At the LDA on r2SCAN+rVV10 geometries level, a substrate-free ZrO2 film 6 cation layers thick, cut parallel to the (100) plane of the antipolar Pbca crystal (indexed on a 10.1 × 5.3 × 5.1 Å cell, with 3 H2O taken up on each face per 27 Å² cell) (remark: the same calculation in r2SCAN+rVV10 missed its lab check) shows an E_surf (mean of both faces, relative to the crystal and free H2O at 0 K) of -1.00 J m⁻² and a reaction energy per H2O taken up by the bare film (negative if exothermic) of -1.641 eV.
According to r2SCAN on r2SCAN+rVV10 geometries, a freestanding (-101)-oriented monoclinic Hf0.5Zr0.5O2 (P21/c) thin film with a thickness of 8 cation layers (Hf and Zr in alternate planes, with 1 HCl taken up on each face per 35 Å² cell) (remark: not checked against measurements) has an E_surf (mean of both faces, relative to the crystal and free HCl at 0 K) of 0.49 J m⁻², an energy measured from the monoclinic (P21/c) bulk and a reservoir of free HCl at 0 K of 134.7 meV per cation and a reaction energy per HCl taken up by the bare film (negative if exothermic) of -2.263 eV.
At the r2SCAN+rVV10 level, a freestanding (001)-oriented monoclinic HfO2 (P21/c) thin film with a thickness of 6 cation layers (with 2 NH3 taken up on each face per 26 Å² cell) (remark: not checked against measurements) shows an E_surf (mean of both faces, relative to the crystal and free NH3 at 0 K) of 0.45 J m⁻², an energy measured from the monoclinic (P21/c) bulk and a reservoir of free NH3 at 0 K of 124.0 meV per cation and a reaction energy per NH3 taken up by the bare film (negative if exothermic) of -1.301 eV.